Simulation summary

| compound | symmetry | case | method | remark | result |
|---|---|---|---|---|---|
| Co2Pt6Ni | Fmmm | - | EAM (force field) | without LO-TO splitting | top zone-centre optical mode 236 1/cm |
| Zn2Ge2Sb3P | C2 | - | DFT-r2SCAN | doubtful | CBM effective mass 0.17 m0 |
| InGa4Sb5(100) slab | I-4 | 19.6 Å thick film | DFT-PBEsol | - | surface energy σ 0.7 J m⁻² |
| La2CrO6 | C2/c | - | DFT-r2SCAN | - | formation enthalpy -3.0 eV/atom |
| Ca2Zn4Ga3Si | P-4m2 | Ag_Zn defect (site 3 of 3), 1 in every 12 substituted | r2SCAN+SOC | doubtful: it includes the strain energy of another functional's geometry | ΔE_sub 0.3 eV |
| Ta2CuAl5 | P4/mmm | neutral Al vacancy (next to 6 Al, 2 Cu and 4 Ta), 32-atom cell, from the pure elements | DFT-r2SCAN | - | energy of formation 3.0 eV |
| Cd3ZnSe3Te | Cm | - | PET-OMat-S (machine-learned potential) | - | lowest zone-center optical phonon frequency (negative if imaginary) 30.86 1/cm |
| ScBi4SbTe9 | Cm | freestanding sheet, 1 monolayer | r2SCAN+rVV10 | doubtful | electron affinity 4.3 eV |
| BaOsBiO6 | P312 | neutral Bi interstitial, 27-atom cell | HISS | - | net spin magnetisation per cell 6 μ_B; highest spin moment of any atom 1.536 μ_B |
| SnSSe | - | sheet | DFT-PBEsol | - | ionization potential (IP) 6.3 eV |
| MgScPt(001) slab | Pnma | 16.5 Å thick film | DFT-r2SCAN | - | ⟨dNN⟩ 2.676 Å; film thickness (nucleus to nucleus) 14.93 Å; smallest interatomic separation 2.600 Å |
| Bi3TeSe3 | P2_1/m | Sb_Bi defect (next to 4 Se and 2 Te), 1 in every 12 substituted | DFT-r2SCAN | - | a 9.320 Å; lattice parameter b 4.124 Å; lattice constant c 12.01 Å; average nearest-neighbor distance at the 6-coordinate dopant site 3.032 Å; lattice volume change on a per-atom basis -0.128 % |
| Ti3Ga(100) slab | Pmmn | 9.2 Å thick film | r2SCAN+rVV10 | - | D(E) averaged from about 0.2 eV below to about 0.2 eV above EF 1.071 states/eV per atom |
| AsOF | P21/c | Mg substituting for As, 1 in 8 | HSE06+D3 | - | theoretical largest Eg near the Fermi energy 2.734 eV; theoretical E_LUMO − E_HOMO 2.174 eV; net spin magnetisation per cell 1 μ_B; highest spin moment of any atom 0.277 μ_B |
| CdZn5S2Se4 | P3m1 | neutral S vacancy (next to 3 Cd and 1 Zn), 36-atom cell, from the pure elements | DFT-PBEsol | - | energy of formation 2.5 eV |
| Hf3ZrS8 | R-3m | - | HSE06+D3 | - | volume 23 Å³ per atom |